formula  space group  case  theory  result
Pr2Cu2GeSn  P-6m2  -  DFT (r2SCAN)  average volume per atom 23.2 Å3/atom
Cd$_2$MgSe$_2$Te  Imm2  -  hybrid DFT (HSE06)  calculated direct gap E$_g$,dir 1.943 eV
MgBaAsH  P4/nmm  -  hybrid DFT (HSE06)  CBM effective mass 0.55 m_e
GaNiO$_3$  P6$_3$/mmc  +0.5% biaxial strain in the (11-20) plane  hybrid DFT (HSE06)  average volume per atom 9.8 Å3/atom